First-principles data

Crystal; System; Method; Remark; Result
missing O atom with 2 H atoms added, near the boundary of amorphous Al2O3 on amorphous In3GaZn2O8; 0.4 Å into the amorphous Al2O3 from interface 2; HISS; "one site in one model; a nearby site is lower; a lower state of another sort isn't counted; includes a wider rearrangement of the stack; a lower structure may be missing; not checked against measurements"; "energy required to remove 2 H as free atoms, with the charge staying at +2 5.01 eV; E_bind(2 H) referenced to free atoms, positive for binding, at EF = EC of a-In3GaZn2O8 5.01 eV"
an O vacancy with added 2 H near the interface of amorphous SiO2 on amorphous InGaZnO4 (model 2); 1.2 Å into the amorphous InGaZnO4 from interface 1; HISS; "one site in one model; the defect moves or rebonds away from this site; a nearby site is lower; a lower structure may be missing; the passivant doesn't stay bonded at the defect; includes a wider rearrangement of the stack; not checked against measurements"; energy required to remove 2 H as free atoms, with the charge staying at +2 4.15 eV
an O vacancy with added 2 H near the interface of amorphous Al2O3 on amorphous InGa3Zn2O8; 1.2 Å into the amorphous Al2O3 from interface 1; HISS; "one site in one model; a nearby site is lower; a lower state of another sort isn't counted; includes a wider rearrangement of the stack; a lower structure may be missing; not checked against measurements"; energy required to remove 2 H as free atoms, with the charge staying at +2 5.26 eV